Calculated properties

formula, symmetry, case, theory, adsorption energy of whole H2 in r2SCAN [eV]
Ni7Cu5 (0001) surface, "P6_3, #173", -, r2SCAN meta-GGA, -0.48
CrVO4-type InVO4 (110) surface, -, -, r2SCAN meta-GGA, -0.28
Ca3Ta2O8 (02-1) surface, "P-1, #2", -, r2SCAN meta-GGA, -0.10
La5Al4Br4, I4/mcm, (001) surface, r2SCAN meta-GGA, -0.09
Ti3MoC4 (201) surface, "Cmmm, #65", -, r2SCAN meta-GGA, -0.15
CrB-type ScSi, Cmcm, (010) surface, r2SCAN meta-GGA, -0.19
δ-HfN (100) surface, -, -, r2SCAN meta-GGA, -0.14
RhSbSe (100) surface, "P2_13, #198", -, r2SCAN meta-GGA, -0.50